| Crystal | Symmetry | System | Theory | Remark | Result | experiment |
|---|---|---|---|---|---|---|
| MgZn2Te3 | Cmc21, orthorhombic | - | r²SCAN+D3(BJ) | - | average ε∞ 6.611; orientationally averaged refractive index in the long-wavelength limit 2.571 | - |
| AgI | Fm-3m | - | r2SCAN | - | average ε∞ 6.459; orientationally averaged refractive index in the long-wavelength limit 2.541; birefringence (ne − no) 0.000 | AgI (iodyrite, P63mc): size of the birefringence 0.01 (single crystal, at 589 nm); AgI (phase not stated): electronic permittivity 4.85 (square of refractive index, labelled sodium D line), refractive index 2.22 |
| Mg4Te3Se | Pmm2 | - | PBEsol | - | average ε∞ 5.447; orientationally averaged refractive index in the long-wavelength limit 2.334 | - |
| SrAgSCl | P4/nmm | +1.2% uniaxial strain along [001] | PBEsol | doubtful | average ε∞ 5.915; orientationally averaged refractive index in the long-wavelength limit 2.432 | - |
| ordered AlAs0.875Sb0.125 | P-4m2, tetragonal | - | PBEsol | doubtful | average ε∞ 9.901; Tr(κL)/3 at 300 K 39.43 W m⁻¹ K⁻¹; phonon thermal conductivity perpendicular to the c-axis at 300 K 39.76 W m⁻¹ K⁻¹; phonon thermal conductivity along the c-axis at 300 K 38.78 W m⁻¹ K⁻¹; directionally averaged lattice thermal conductivity at 300 K without isotope scattering 39.68 W m⁻¹ K⁻¹; orientationally averaged refractive index in the long-wavelength limit 3.147 | - |
| ordered K0.5Rb0.5TlO | Cm, monoclinic | (010) biaxial strain, ε = -2.4% | EV93 | - | average ε∞ 4.765; orientationally averaged refractive index in the long-wavelength limit 2.183 | - |
| Sr3Ti2SnO9 | P-3m1, trigonal | -3.6% uniaxial deformation along [11-20], cell otherwise fixed | r2SCAN | - | average ε∞ 4.789; orientationally averaged refractive index in the long-wavelength limit 2.188 | - |
| Lu2Si2S7 | C2/m, monoclinic | - | N12 | - | average ε∞ 5.725; orientationally averaged refractive index in the long-wavelength limit 2.393 | - |
| ditin trioxide | R-3, rhombohedral | - | PBEsol | - | average ε∞ 4.741; orientationally averaged refractive index in the long-wavelength limit 2.177; birefringence (ne − no) -0.104 | - |
| Zn2Ga2O5 | R3m, rhombohedral | - | PBEsol | doubtful | average ε∞ 4.600; orientationally averaged refractive index in the long-wavelength limit 2.145 | - |
| ordered Na3InAs1.5P0.5 | Cm, monoclinic | - | r2SCAN | doubtful | average ε∞ 7.546; orientationally averaged refractive index in the long-wavelength limit 2.747 | - |
| monoclinic fergusonite lutetium orthoniobate | - | - | r²SCAN+D3(BJ) | - | average ε∞ 4.620; orientationally averaged refractive index in the long-wavelength limit 2.150 | - |